Calculated properties

* Al6Sr4O12Te sodalite: HSE06 formation energy -3.13 eV per atom
* Co8MoNb2Ta (space group P3m1, no. 156): MACE-MPA-0 (machine-learned potential) formation energy -0.14 eV per atom
* VTaO5 (space group Pmc2_1, no. 26): r2SCAN formation energy -2.70 eV per atom
* Zn12MoCr2 (space group I4/m, no. 87): LDA (remark: doubtful: it includes the strain energy of another functional's geometry) formation energy 0.14 eV per atom
* SnAlCo4Mn2 (space group R-3m, no. 166): PET-OMat-S (machine-learned potential) formation energy -0.24 eV per atom
* NiIr2Cu5 (space group Pmmm): PBEsol formation energy 0.11 eV per atom
* ZnSnCd2O4 (space group Imm2, no. 44): RPA@r2SCAN formation energy -1.10 eV per atom
* ZrHfN2 (space group P-6m2, no. 187): RPA@r2SCAN formation energy -1.77 eV per atom
* NbRuCo (space group P63/mmc): r2SCAN+rVV10 formation energy -0.18 eV per atom
* In2PdRh (space group Pm-3m, no. 221): PBEsol formation energy -0.46 eV per atom
* BiSnAu (space group Cm, no. 8): PET-OMat-S (machine-learned potential) (remark: doubtful) formation energy -0.08 eV per atom
* In4Rh3 (space group R-3m, no. 166): SCAN (remark: doubtful: it includes the strain energy of another functional's geometry) formation energy -0.49 eV per atom
* Fr8HfZrTe8 (space group Amm2): HSE06 formation energy -1.15 eV per atom
* PdZr2Si2 (space group Immm, no. 71): MS1 (remark: doubtful: it includes the strain energy of another functional's geometry) formation energy -0.93 eV per atom
* PbRb2Br4 (space group C2/m, no. 12): HSE06 formation energy -1.56 eV per atom
* AuInRb2H6 (space group I4/mmm, no. 139): PET-MAD-S 1.6 (machine-learned potential) formation energy -0.09 eV per atom